Computed values

DFT-r2SCAN predicts that the magnesium niobium boride MgNb2B6 [P6/mmm, no. 191] has a magnetic moment per atom of 0.00 μ_B/atom.
r²SCAN+rVV10 predicts that Y9C4OI8 [Pmmn, no. 59] has a magnetic moment per atom of 0.00 μ_B/atom.